{"formula": "Ta2W2Ge3Si5", "sg": "No. 6", "case": "+3.6% uniaxial strain along [001]", "xc": "r2SCAN meta-GGA", "theoretical band gap E_g [eV]": 0.00}